Calculations on the initial uptake of WF6 after the inhibitor bis(dimethylamino)dimethylsilane (100 Pa; a layer with a one-molecule gap in each cell wherever it stays) on uncovered TiN(100) compared with amorphous SiO$_{2}$ having an OH density of 4.1 nm⁻² (P$_{prec}$ = 10 Pa) with transition-state theory on optB88-vdW//r²SCAN+rVV10 (no better than guessing on published processes) (remark: r2SCAN+rVV10 missed its lab check on sticking probabilities; first steps on ideal surfaces, not a film's selectivity; one patch of a glass that a learned potential made; the slab has a lower form; this approach missed its lab check on selectivity) yield a log₁₀ of the uptake-rate ratio of TiN(100) to SiO$_{2}$ at 250 °C of 10.5.